DFT results

PET-MAD-S 1.6 (machine-learned potential) gives Ba5Ga (space group P4/mmm) a K_0 of 11 GPa.

PET-OMat-S+D3(BJ) (machine-learned potential) predicts that Ga4In2As3Sb3 (space group P31m) has a Hill-averaged shear modulus G_H of 27.12 GPa, a Young's modulus (Voigt–Reuss–Hill average) of 69.33 GPa, a second-order elastic constant C11 of 92.12 GPa, a second-order elastic constant C12 of 37.68 GPa, a second-order elastic constant C13 of 24.65 GPa and a second-order elastic constant C33 of 111.1 GPa.

LDA gives a SnCd2Pb2Se5(11-20) slab (space group R-3m) (film thickness 4.2 Å) a calculated band gap of 1.38 eV.

r²SCAN+rVV10 predicts that the (110) surface of TaNiAl2 (space group P4/mmm) (6.0 Å film) has a workfunction of 4.59 eV.